Computed values

## CdZnSn2O6 (R3, no. 146), -1.5% biaxial strain parallel to (10-10)
DFT (PBE) results
remark: doubtful
hole effective mass mh* harmonically averaged over directions: 2.744 m0

## Mn6PbGe (P-6m2, no. 187)
optB86b-vdW results
magnetization M: 1.20 μB per atom